First-principles data

Within DFT-HSE06, the Zr_{Hf}–Oᵢ pair in monoclinic HfO₂ [P2₁/c] is found to have a binding energy (positive if they attract) (Fermi level at the host's own trapped hole's level) of 0.04 eV, a binding energy (positive if they attract) (Fermi level at mid-gap) of 0.07 eV, a binding energy (positive if they attract) (Fermi level at the conduction band's bottom) of -0.04 eV and a binding energy (positive if they attract) (between neutral defects) of 0.06 eV.
The B_{C}–Hᵢ pair in zinc-blende SiC was studied in DFT-HSE06, where its binding energy (positive if they attract) (B_C(0) + H_i(+1) → B_C–H_i(+1)) equals 1.03 eV and its binding energy (positive if they attract) (B_C(-1) + H_i(+1) → B_C–H_i(0)) equals 1.68 eV.
The v_{Al}–Hᵢ pair in theta-Al₂O₃ was studied in PBE0, where its binding energy (positive if they attract) (v_Al(0) + H_i(+1) → v_Al–H_i(+1)) equals 0.94 eV, its binding energy (positive if they attract) (v_Al(-1) + H_i(+1) → v_Al–H_i(0)) equals 1.79 eV and its binding energy (positive if they attract) (v_Al(-2) + H_i(+1) → v_Al–H_i(-1)) equals 2.66 eV.
Within DFT-HSE06, the F_{O}–v_{O} pair in zircon (ZrSiO₄) (remark: the host may rearrange around F_O(-1)) is found to have a binding energy (positive if they attract) (F_O(-1) + v_O(0) → F_O–v_O(-1)) of 0.38 eV and a binding energy (positive if they attract) (F_O(-1) + v_O(-1) → F_O–v_O(-2)) of 0.50 eV.
Within DFT-HSE06, N on Si's site next to interstitial C in diamond cubic Si [Fd-3m] is found to have a binding energy (positive if they attract) (Fermi level at the valence band's top) of 2.97 eV, a binding energy (positive if they attract) (Fermi level at mid-gap) of 3.33 eV, a binding energy (positive if they attract) (Fermi level at the conduction band's bottom) of 3.15 eV and a binding energy (positive if they attract) (between neutral defects) of 3.33 eV.
Within DFT-HSE06, the Al_{Zn}–Si_{Ga} pair in indium gallium zinc oxide InGaZnO₄ [P2/m] (alloy in an ordered configuration) is found to have a binding energy (positive if they attract) (Fermi level at the valence band's top) of -0.24 eV, a binding energy (positive if they attract) (Fermi level at mid-gap) of -0.24 eV, a binding energy (positive if they attract) (Fermi level at the conduction band's bottom) of -0.24 eV and a binding energy (positive if they attract) (between neutral defects) of -0.24 eV.
Within DFT-HSE06, the Al_{Hf}–Ga_{Hf} pair in ordered Hf₀.₅Zr₀.₅O₂ [Pc] (alloy in an ordered configuration) (remark: the host may rearrange around Al_Hf–Ga_Hf(0)) is found to have a binding energy (positive if they attract) (between neutral defects) of 1.69 eV.
Within DFT-HSE06, the C_{O}–Fᵢ pair in quartz (SiO₂) [P3₂21] (remark: C_O–F_i(-3) can rearrange into a lower defect; C_O–F_i(-3) may not be converged; C_O–F_i can rearrange into a lower defect; F_i can rearrange into a lower defect) is found to have a binding energy (positive if they attract) (Fermi level at the conduction band's bottom) of -0.83 eV.
The Si_{Zr}–Oᵢ pair in monoclinic ZrO₂ [P2₁/c] was studied in PBE0 (remark: the host may rearrange around Si_Zr–O_i(+2)), where its binding energy (positive if they attract) (Si_Zr(0) + O_i(+2) → Si_Zr–O_i(+2)) equals 1.01 eV.
Within DFT-r2SCAN, the Ge_{Al}–O_{N} pair in wurtzite AlN [P6₃mc] is found to have a binding energy (positive if they attract) (Ge_Al(+1) + O_N(+1) → Ge_Al–O_N(+2)) of -1.11 eV, a binding energy (positive if they attract) (Ge_Al(-1) + O_N(+1) → Ge_Al–O_N(0)) of 2.27 eV and a binding energy (positive if they attract) (Ge_Al(-1) + O_N(-1) → Ge_Al–O_N(-2)) of 1.92 eV.
The S_{O}–S_{O} pair in monoclinic Ga₂O₃ was studied in DFT-HSE06 (remark: S_O–S_O(+4) may not be converged; the host may rearrange around S_O–S_O(+4)), where its binding energy (positive if they attract) (S_O(+2) + S_O(+2) → S_O–S_O(+4)) equals -0.62 eV.
The Fᵢ–Fᵢ pair in wurtzite GaN [P6₃mc] was studied in DFT-HSE06 (remark: F_i can rearrange into a lower defect), where its binding energy (positive if they attract) (Fermi level at the conduction band's bottom) equals 0.01 eV.
Within DFT-HSE06, Si on La's site next to a vacancy of O in hexagonal La2O3 [P-3m1] is found to have a binding energy (positive if they attract) (Si_La(+1) + v_O(+2) → Si_La–v_O(+3)) of 0.31 eV, a binding energy (positive if they attract) (Si_La(+1) + v_O(+1) → Si_La–v_O(+2)) of 0.21 eV, a binding energy (positive if they attract) (Si_La(+1) + v_O(0) → Si_La–v_O(+1)) of 0.35 eV and a binding energy (positive if they attract) (Si_La(-1) + v_O(0) → Si_La–v_O(-1)) of 0.38 eV.
Within DFT-HSE06, the N_{O}–Liᵢ pair in wurtzite ZnO [P6₃mc] is found to have a binding energy (positive if they attract) (N_O(0) + Li_i(+1) → N_O–Li_i(+1)) of 0.11 eV and a binding energy (positive if they attract) (N_O(-1) + Li_i(+1) → N_O–Li_i(0)) of 0.70 eV.
The Ga_{In}–Fᵢ pair in c-In₂O₃ was studied in DFT-HSE06 (remark: Ga_In–F_i can rearrange into a lower defect; F_i can rearrange into a lower defect), where its binding energy (positive if they attract) (Ga_In(0) + F_i(0) → Ga_In–F_i(0)) equals 0.37 eV and its binding energy (positive if they attract) (Ga_In(0) + F_i(-1) → Ga_In–F_i(-1)) equals 0.16 eV.
Within DFT-HSE06, the Mg_{B}–v_{B} pair in hexagonal BN (remark: Mg_B–v_B(-2) may not be converged; Mg_B–v_B can rearrange into a lower defect; v_B can rearrange into a lower defect) is found to have a binding energy (positive if they attract) (Mg_B(-1) + v_B(-1) → Mg_B–v_B(-2)) of 1.88 eV.
The Al_{Ge}–N_{O} pair in rutile GeO₂ [P4₂/mnm] was studied in PBE0 (remark: Al_Ge–N_O(+4) may not be converged; the host may rearrange around N_O(+4)), where its binding energy (positive if they attract) (Al_Ge(0) + N_O(+4) → Al_Ge–N_O(+4)) equals 3.30 eV.
The v_{Ge}–v_{Ge} pair in zinc-blende Si₀.₅Ge₀.₅ (alloy in an ordered configuration) was studied in DFT-r2SCAN (remark: v_Ge–v_Ge(-2) can rearrange into a lower defect; a lower state of v_Ge–v_Ge(-2) may be missing; v_Ge(-1) can rearrange into a lower defect), where its binding energy (positive if they attract) (v_Ge(-1) + v_Ge(-1) → v_Ge–v_Ge(-2)) equals 1.41 eV.
Al on Si's site next to a vacancy of N in β-Si3N4 [P63/m] was studied in DFT-HSE06, where its binding energy (positive if they attract) (Al_Si(-1) + v_N(+3) → Al_Si–v_N(+2)) equals 2.25 eV, its binding energy (positive if they attract) (Al_Si(-1) + v_N(+1) → Al_Si–v_N(0)) equals 1.45 eV, its binding energy (positive if they attract) (Al_Si(-1) + v_N(0) → Al_Si–v_N(-1)) equals 0.73 eV and its binding energy (positive if they attract) (Al_Si(-1) + v_N(-1) → Al_Si–v_N(-2)) equals -0.19 eV.